According to RPA@r2SCAN, intermetallic ScAgCuGa (F4̄3m) has a formation energy of -0.31 eV/atom.